Calculated properties

Task: estimate the PBEsol result for NaBa₂Y₃Ag₃Te₉ in No. 63.
Answer: E_form -1.14 eV per atom

Q: What does r2SCAN+rVV10 give for HoInTe₂ in No. 166?
A: The E_form is -1.13 eV per atom.

Task: estimate the rev-vdW-DF2 result for Ac4O3I4 in Pmm2.
Answer: E_form -2.55 eV per atom

Q: What does r²SCAN give for NbO(AsO₄) in No. 62?
A: The E_form is -2.11 eV per atom.

Task: estimate the r²SCAN result for WSb₂O₆ in No. 14.
Answer: E_form -1.82 eV per atom

Q: What does r²SCAN give for Sc₁₀Pt₉ in No. 87?
A: The E_form is -1.26 eV per atom.

Task: estimate the r²SCAN result for Zn₂SiS₄ in No. 82.
Answer: E_form -0.87 eV per atom

Task: estimate the r²SCAN result for ScTaBC in No. 63.
Answer: E_form -0.72 eV per atom

Q: What does r²SCAN give for SrLaScSiO₆ in No. 146?
A: The E_form is -3.49 eV per atom.

Q: What does r²SCAN give for Ti₂RuCu₂ in No. 139?
A: The E_form is -0.39 eV per atom.

Q: What does r²SCAN give for K₃Y₃Sb₄ in No. 220?
A: The E_form is -0.62 eV per atom.

Task: estimate the r²SCAN result for Hf₂O₃Se in No. 14.
Answer: E_form -3.15 eV per atom